At the r²SCAN with spin–orbit coupling level, valence-band holes in magnesium zinc selenide MgZn2Se3 (Cc, monoclinic) shows a thermoelectric power at 600 K and a carrier density of 1e+18 cm⁻³ of 635 μV K⁻¹, a thermoelectric power at 600 K and a carrier density of 1e+19 cm⁻³ of 438 μV K⁻¹, a thermoelectric power at 600 K and a carrier density of 1e+20 cm⁻³ of 248 μV K⁻¹ and a thermoelectric power at 600 K and a carrier density of 1e+21 cm⁻³ of 102 μV K⁻¹.